Simulation summary

| Crystal | Symmetry | Case | Functional | Result | experiment |
|---|---|---|---|---|---|
| SrTiB2O6 | R-3 | - | r2SCANh | calculated band gap 4.48 eV | - |
| RuMoCl6 | C2 | - | r2SCAN+U+rVV10 | calculated least direct gap 0.50 eV | - |
| NiCu6S7 | P3m1 | - | r2SCAN meta-GGA | net magnetic moment 0.00 μB/atom | - |
| Mn3Fe8AlS16 | P2/m | - | r2SCAN meta-GGA | formation energy -0.73 eV/atom | - |
| CeRh2B2 | Fddd | - | r2SCAN meta-GGA | formation energy -0.73 eV/atom | - |
| layered antiperovskite Na4OI2 | - | - | HSE06 hybrid DFT | calculated band gap 3.66 eV | - |
| ThLaBr | P-3m1 | - | r2SCAN+rVV10 | formation energy -0.91 eV/atom | - |
| AuCuI2 | Cmme | - | HSE06 hybrid DFT | calculated least direct gap 2.59 eV | - |
| Zn2GdCaGe2 | P-3m1 | - | r2SCAN meta-GGA | shear modulus 49.9 GPa; Young's modulus 120 GPa | - |
| AlCrO4H2 | Pmc21 | - | DFT (PBE) | net magnetic moment 0.00 μB/atom | - |
| AlFe3Co2O8 | R3m | transition: Curie | r2SCAN+U fit to orders, Monte Carlo | Curie temperature by the fit to orders 254 K | CoAl0.5Fe1.5O4 (alloy, spinel, Fd-3m): Curie temperature = 610 K (powder, ferrimagnetic Néel temperature, VSM magnetization) |
| α-barium pentafluoroaluminate | - | - | HSE06 hybrid DFT | calculated least direct gap 9.78 eV; density 4.41 g/cm³; energy above competing phases -10 meV/atom | density = 4.53 g/cm³ (α, orthorhombic, powder) |